DFT results

compound; space group; case; theory; remark; E_form [eV]
Ge2Si; I-4m2, no. 119; neutral vacant germanium site (next to 4 Si), 30-atom cell, Si-rich; WC; doubtful: it includes the strain energy of another functional's geometry; 3.6
N3TaTiW; P3, no. 143; neutral vacant tungsten site, 36-atom cell, from the pure elements; PET-MAD-S 1.6 (machine-learned potential); -; 2.1